Computed values

We ran DFT-r2SCAN on AlIr₂Ge₂ in P-3m1 and found that its magnetic moment is 0.00 μB/atom.
When PbBa₃Cl₈ in Pm-3m is calculated with r2SCAN+rVV10, the volume is 31.2 Å3/atom.